Computed values

Calculations on NbSn2Se6 (C2/m) with r2SCAN+D3(BJ) yield a ΔEf of -0.56 eV atom⁻¹. With HSE06, we obtain for Sc2HfZr3Al6 (C2) (remark: doubtful: it includes the strain energy of another functional's geometry) a ΔEf of -0.47 eV atom⁻¹. With r2SCAN, we obtain for B2 Ga5 In1 Sb8 (R3m) a ΔEf of 0.05 eV atom⁻¹. Calculations on B1 Ga1 In1 N4 Sc1 (Pm) with AM05 (remark: doubtful: it includes the strain energy of another functional's geometry) yield a ΔEf of -0.55 eV atom⁻¹. With SCAN, we obtain for Al2 Mg2 O5 (P63/mmc) (remark: doubtful: it includes the strain energy of another functional's geometry) a ΔEf of -3.14 eV atom⁻¹. Calculations on As1 Cd1 Sb1 Sr2 (Cmc21) with MS-PBEl (remark: doubtful: it includes the strain energy of another functional's geometry) yield a ΔEf of -0.92 eV atom⁻¹. Calculations on Bi3 In3 Pd1 (I4mm) with LDA (remark: doubtful: it includes the strain energy of another functional's geometry) yield a ΔEf of -0.07 eV atom⁻¹. Calculations on Cu2 Ge1 Sc2 Se8 Si1 (C2) with SevenNet-0+D3(BJ) (machine-learned potential) yield a ΔEf of -0.66 eV atom⁻¹. Calculations on Al1 Co2 Cu4 (P1) with PBEsol yield a ΔEf of -0.03 eV atom⁻¹. Calculations on Cu3 S5 Sc3 Se1 (P31m) with PET-OMat-S (machine-learned potential) yield a ΔEf of -1.25 eV atom⁻¹. Calculations on Mo2 Nb1 O6 (P42/mnm) with r2SCAN yield a ΔEf of -2.33 eV atom⁻¹. With revTPSS, we obtain for Mg3 Nb1 O4 (Cmmm) (remark: doubtful: it includes the strain energy of another functional's geometry) a ΔEf of -2.29 eV atom⁻¹. Calculations on Te4 Ti1 Zn2 (I-42m) with PET-OMAD-S (machine-learned potential) yield a ΔEf of -0.33 eV atom⁻¹. Calculations on Cd1 I3 Na1 (R-3) with PBEsol yield a ΔEf of -0.99 eV atom⁻¹. With PET-OMat-S (machine-learned potential), we obtain for Ba2TlP2 (Cmc21) a ΔEf of -0.72 eV atom⁻¹. Calculations on Fe4 Nb1 Pt2 Ta1 (P4/mmm) (ferromagnetic order) with PBEsol yield a ΔEf of -0.33 eV atom⁻¹.